First-principles data

Compound  Case  Theory  Remark  Result
two-atom system of uncharged Mg and Y in free space  lowest electronic state obtained, classical binary collision, repulsive part of the potential only, energy in the centre-of-mass frame  scalar-relativistic r2SCAN  not checked against measurements  momentum-transfer cross section (at 100 eV) 3.77 Å²; momentum-transfer cross section (at 300 eV) 2.04 Å²; momentum-transfer cross section (at 1000 eV) 0.989 Å²; momentum-transfer cross section (at 3000 eV) 0.455 Å²
hydroxylated monoclinic ZrO2(-111), with 4.5 bridging OH per nm²  HfCl4 adsorbed on a full inhibitor layer of bis(dimethylamino)dimethylsilane (bound by SiMe2(NMe2)2 + H* → SiC4H12N* + C2H7N; 2.3 per nm²), 1.33 nm² cell, gas at 10 Pa  transition-state theory on r2SCAN+rVV10  not checked against measurements; the reference layer relaxed to a lower form; with estimated vibrations  log10 of the equilibrium fractional coverage by the intact molecule, ignoring reactions (250 °C) -9.9
cleavage of CH2OH* into CH2* and OH* on γ-TiAl(110) terminated by Al  -  optB88-vdW//rev-vdW-DF2  the same calculation in rev-vdW-DF2 missed its lab check  activation barrier from the adsorbed reactant 0.47 eV
silicon-I  Re substitutional, ground-state structure at each charge state q  HSE06  a charge isn't stable at this strain  transition level above the valence band top at -2% biaxial strain in the (001) plane in the most favourable orientation (+1/0) -0.124 eV; transition level above the valence band top at +2% biaxial strain in the (001) plane in the most favourable orientation (+1/0) -0.140 eV; transition level above the valence band top at -1% strain under uniaxial stress along [110] in the most favourable orientation (+1/0) -0.060 eV; transition level above the valence band top at +1% strain under uniaxial stress along [110] in the most favourable orientation (+1/0) -0.010 eV
perovskite GdScO3  (001) film at 0% biaxial strain, space group Pnma, pseudocubic axes a ≤ b, single domain at 0 K and fixed strain  r2SCAN+rVV10 with PBEsol's Born charges and ε∞  not checked against measurements; functionals give different space groups  permittivity between fields of ±1 MV/cm (normal to the film) 23.3; polarization induced by 1 MV/cm (normal to the film) 1.98 μC/cm²; energy density stored at 1 MV/cm (normal to the film) 0.99 J/cm³
amorphous Si3N4 with 4.3 NH2 and 4.3 NH per nm²  reaction [C2H3O2]* + HfCp(OMe)3 → OMe* + [C2H3O2]Hf(C5H5)(OMe)2 (HfCp(OMe)3 = (cyclopentadienyl)trimethoxohafnium) at a full inhibitor layer of acetic acid (bound by AcOH + NH2* → C2H3O2* + NH3; 4.3 per nm²), less one molecule per cell,, 1.16 nm² cell, gas at 10 Pa  transition-state theory on rev-vdW-DF2//r2SCAN+rVV10  not checked against measurements; its edge-sharing tetrahedra may be unusually reactive; one patch of a glass that a learned potential made; the slab has a lower form; with estimated vibrations  log10 of the net rate per site in s⁻¹, ignoring competing reactions (150 °C) -17.1; log10 of the net rate per site in s⁻¹, ignoring competing reactions (250 °C) -15.1; log10 of the net rate per site in s⁻¹, ignoring competing reactions (350 °C) -13.7
ZrO2 in the tetragonal P42/nmc structure with Gd replacing 6.25% of the cations and F replacing 3.12% of the anions  zero pressure, one Zr30Gd2O62F2 SQS  r2SCAN+rVV10  -  effective coordination number of F 2.8; mean bond length of F 2.229 Å
lone sodium adatom on suspended monolayer 1H-WS2 with one W vacancy and its entire first S coordination shell of six atoms also vacant  -  RPBE on r2SCAN+rVV10 geometries  not checked against measurements; may not be converged; the empty opening is metastable; assumes that the spin changes freely; leaving the opening costs more  barrier to pass through the sheet from where it lands 0.38 eV; barrier to pass through the sheet from its deepest site 0.41 eV